DFT results

| formula | system | method | remark | v$_{doped}$/v$_{undoped}$ (band velocity at the Fermi surface, supercell folding corrected) | spectral weight of the band crossing E$_F$ after unfolding [%] | projection of the band onto Si atoms at the Fermi surface [%] | Fermi-surface band character from the original atom on the dopant site, before substitution [%] |
|---|---|---|---|---|---|---|---|
| R3m InGaZnO$_4$ with 25% of the In atoms replaced by Si (3.1×10²¹ cm⁻³) | ordered uncharged dopants in a crystal with separate gallium and zinc layers, r2SCAN-optimized lattice of the undoped material, spin-orbit effects ignored | LAK on r2SCAN geometries | not checked against measurements | 0.92 | 86 | 2.0 | 5.9 |